Computed values

InGaZnO<sub>4</sub> (amorphous), O atom (neighbours Zn at 1.91 Å (which has 4 O), Zn at 2.06 Å (5 O), In at 2.15 Å (5 O), In at 2.35 Å (6 O); 1.79 Å from the defect) at an O vacancy (charge +2; the missing O was bonded to 1 In, 1 Ga and 1 Zn; nearest metals In at 2.1 Å, Ga at 2.3 Å, Zn at 2.4 Å, In at 3.0 Å and In at 3.4 Å), spectral broadening 1 eV, measured ZnO peak used as the energy calibration standard / LAK with a full core hole on r²SCAN geometries (remark: such values missed their lab check; a learned potential made the glass) / leading-edge position of the O K-edge XAS at σ<sub>abs</sub> = 0.25 Mb: 531.47 eV / normalized first moment of the O K-edge XAS spectrum over 528–548 eV: 538.12 eV / energy position of peak 1 of 3 in the O K-edge X-ray absorption near-edge structure: 533.7 eV / photon energy of O K-edge absorption peak 2 of 3: 537.4 eV / position of the 3rd of 3 oxygen K-edge X-ray absorption peaks: 542.0 eV
amorphous Ga2O3, O atom (neighbours Ga at 1.82 Å (which has 4 O), Ga at 1.83 Å (4 O), Ga at 1.85 Å (4 O)), defect-free, quenched sample 3, 1 eV broadening, energy scale calibrated to ZnO's measured peak / LAK with a full core hole on r²SCAN geometries (remark: such values missed their lab check; a learned potential made the glass) / leading-edge position of the O K-edge XAS at σ<sub>abs</sub> = 0.25 Mb: 533.77 eV / normalized first moment of the O K-edge XAS spectrum over 528–548 eV: 539.13 eV / energy position of peak 1 of 2 in the O K-edge X-ray absorption near-edge structure: 536.7 eV / photon energy of O K-edge absorption peak 2 of 2: 538.7 eV